Calculated properties

| Crystal | Symmetry | Case | Method | Remark | Result |
|---|---|---|---|---|---|
| 4H-SiC | - | N_{i}, net spin 1 μB at charge 0 and 0 μB at charge -1, in a metastable form at charge -1 | HISS | such values missed their lab check | emission linewidth at 0 K for hole capture by the -1 charge state 0.56 eV |
| the gas-phase ion-pair formation e⁻ + BMe2(SMe) → BMe2⁺ + SMe⁻ + e⁻ | - | - | B2GP-PLYP-D3(BJ)//ωB97X-D3(BJ) | not checked against measurements | thermochemical threshold E_th(0 K) 8.76 eV |
| isolated TiO2(112) slab of 6 cation layers cleaved from bulk anatase (I41/amd) | - | with 1 × (3 O replaced by 2 N) on each face per 29 Å² cell | LDA on r2SCAN+rVV10 geometries | not checked against measurements | surface energy (mean of both faces, relative to the crystal and free NH3 and H2O at 0 K) 3.87 J/m2; energy to replace 3 O of the bare film with 2 N, using NH3 and producing H2O (negative if favored) 5.053 eV; magnitude of the vacuum potential step across the slab 0.00 eV |
| the gas-phase dissociative electron attachment e⁻ + InS → In⁻ + S | - | - | r2SCAN-D4//ωB97X-D3(BJ) | not checked against measurements; an atom's spin-orbit lowering may be too small | thermochemical threshold E_th(0 K) 2.77 eV |
| β-Si3N4(0001) with mixed OH/NH termination (6.0 and 6.0 groups per nm², respectively) | - | reaction Ru(chd)(CO)3 → Ru(chd)(CO)2* + CO (Ru(chd)(CO)3 = tricarbonyl(1,3-cyclohexadiene)ruthenium), 1.50 nm² cell | ωB97M-V//r2SCAN+rVV10 | not checked against measurements; the slab has a lower form | ΔE, separated reactants → adsorbed products 0.44 eV; energy of the separated products relative to the separated reactants 0.59 eV; gaseous product desorption energy 0.16 eV |
| In-Zn-O in the amorphous phase (In:Zn at. ratio 1:1) | - | O atom (neighbours Zn at 1.93 Å (which has 4 O), Zn at 1.97 Å (4 O), In at 2.09 Å (5 O); 2.53 Å from the defect) at interstitial H (charge 0; as H on metal; nearest metals Zn at 1.7 Å, In at 2.2 Å, Zn at 2.3 Å, In at 2.6 Å and Zn at 2.9 Å) | r2SCAN | a learned potential made the glass; the structure isn't a minimum in HSE06; this form is never the stable one in HSE06 | isotropic ¹⁷O hyperfine constant a_iso -17.8 MHz; ¹⁷O hyperfine principal value (smallest in magnitude) 1.3 MHz; principal value of A(¹⁷O) with the second-largest magnitude 1.6 MHz; principal value of A(¹⁷O) with the largest magnitude -56.2 MHz |
| rutile TiO2 with 4 Ta for Ti and 1 Ti vacancy in 12 formula units | - | lowest arrangement found, stress-free, space group Pm, the ideal rutile cell's axes a ≤ b, single domain at 0 K and fixed strain | r2SCAN+rVV10 with PBEsol's Born charges and ε∞ | this method missed its lab check; the rutile cell can't hold a distortion that may lower it; a very soft mode makes the permittivity uncertain along one axis; functionals disagree on whether it's polar; undoped rutile TiO2 comes out much too soft | smallest principal component of the static permittivity tensor 109; second-largest principal static dielectric constant 345; largest eigenvalue of the static dielectric tensor 530 |
| Co23B6 | Fm-3m | - | r2SCAN+rVV10//rev-vdW-DF2 | not checked against measurements; a lower electronic state may exist | harmonic formation free energy at 200 °C -0.120 eV/atom; harmonic formation free energy at 300 °C -0.121 eV/atom; harmonic formation free energy at 400 °C -0.122 eV/atom |
| reaction CHF3(g) + e⁻ → CF3⁻(g) + H(g) | - | - | PBE0-D3(BJ)//ωB97X-D3(BJ) | not checked against measurements | thermochemical threshold E_th(0 K) 2.82 eV |
| CH3C(a) → CH2C(a) + H(a) on the Co(0001) facet | - | - | harmonic transition-state theory on optB88-vdW//rev-vdW-DF2 | the same calculation in rev-vdW-DF2 missed its lab check on barriers | log10 of the rate constant of the forward reaction in s⁻¹ at 200 °C 5.2; log10 of the rate constant of the forward reaction in s⁻¹ at 300 °C 6.4; log10 of the rate constant of the forward reaction in s⁻¹ at 400 °C 7.2; log10 of the reverse reaction rate per site in s⁻¹ at unit coverages and 300 °C 8.1 |
| gaseous AlCl2(OPh) | - | name: dichloro(phenoxo)aluminium | ωB97X-D3(BJ) | - | center–ligand internuclear distance R(Al–Cl) 2.068 Å; internuclear separation R(Al–O) 1.670 Å; θ(Cl–Al–Cl) 119 deg; θ_min(Cl–Al–O) 118 deg; widest Cl–Al–O angle 123 deg |
| dissociative electron attachment to gas-phase Mg(CF3)Cl producing MgCl⁻ and CF3 | - | - | CCSD(T)//ωB97X-D3(BJ) | not checked against measurements | thermochemical threshold E_th(0 K) 1.25 eV |
| ligand substitution in aqueous medium ([Hf(C2H5NO2)(OH)4(H2O)] + C2H5NO2 ⇄ [Hf(C2H4NO2)2(OH)2(H2O)] + 2 H2O) | - | ligand, in any protonation state: glycinate | ωB97M-V/SMD//B3LYP-D4 with 12 explicit outer waters | not checked against measurements, and ωB97M-V/SMD's mean absolute error on binding constants is 1.8 log units | decimal logarithm of the equilibrium constant K at 25 °C 4.8; ΔG°_rxn(25 °C) -27.5 kJ mol⁻¹ |
| P42/nmc Hf0.5Zr0.5O2 containing 12.5 cation% Al, 6.25 cation% Ce and compensating vacancies on 3.12% of O sites | - | stress-free, one quasi-random Hf13Zr13Al4Ce2O62 cell | LDA | not checked against measurements; the tetragonal cell is distorted, and is tetragonal only on average | average ion-clamped dielectric constant ε_∞ 5.22 |
| gas-phase dissociative electron attachment e⁻ + V(NEtMe) → V⁻ + NEtMe | - | - | PBE0-D3(BJ)//ωB97X-D3(BJ) | not checked against measurements | thermochemical threshold E_th(0 K) 2.48 eV |
| TiSi2 | Fddd, #70 | vacancy-mediated aluminum diffusion, on Si's site, paired with a vacancy of Si, axes a < b < c | r2SCAN | - | Bader charge on Al in the most stable configuration 1.00 e; m_Al, lowest-energy state 0.0 μB; ground-state relaxation volume 3.7 Å³; shortest Al–Si interatomic distance in the most stable configuration 2.55 Å; shortest Al–Ti interatomic distance in the most stable configuration 2.61 Å |